[PBEsol] monoclinic ZnInGa [C2/m]: density of states within about 0.2 eV of the Fermi level = 0.356 states/eV per atom
[r2SCAN] Ba3MnSn2O9 [P-3m1], Nb substituting for Sn, 1 in 4: net spin moment of the cell = 7 μB, largest spin moment on one atom = 3.381 μB